At the SCAN+rVV10 level, Al5 Lu1 Ni2 (space group Immm, orthorhombic) shows a DOS within ~0.2 eV of E_F of 0.278 states/eV per atom.